DFT-r2SCAN predicts that an In atom (neighbours O at 2.06, 2.14, 2.17, 2.25, 2.27 and 2.37 Å; nearest metal Zn at 2.96 Å; 5.86 Å from the defect) at an O vacancy holding one H (charge 0; as H on metal; the missing O was bonded to 3 Ga; nearest metals Ga at 1.7 Å, Ga at 1.9 Å, Ga at 2.2 Å, Ga at 3.0 Å and Zn at 3.4 Å) in melt-quenched amorphous InGaZnO4 (quench rate 3 K/ps) (remark: a learned potential made the glass; this form is never the stable one in HSE06) has an atomic s spin population ρs in the PAW sphere of 0.002 electrons, a np↑ − np↓ within the atomic PAW sphere of 0.002 electrons and a l = 2 spin population in the atom's PAW augmentation sphere of 0.001 electrons.
DFT-r2SCAN gives a Zn atom (neighbours O at 1.90, 2.05 and 2.09 Å; nearest metal Zn at 2.65 Å; 1.9 Å from the defect) at an O vacancy holding one H (charge 0; as H on metal; the missing O was bonded to 1 Ga and 3 Zn; nearest metals Zn at 1.8 Å, Ga at 1.9 Å, Zn at 1.9 Å, Zn at 2.0 Å and Zn at 3.7 Å) in amorphous Ga-Zn oxide (Ga:Zn = 1:1) (remark: a learned potential made the glass; it may ionize in a larger cell; this form is never the stable one in HSE06) an atomic s spin population ρs in the PAW sphere of 0.082 electrons, a np↑ − np↓ within the atomic PAW sphere of 0.058 electrons and a l = 2 spin population in the atom's PAW augmentation sphere of 0.007 electrons.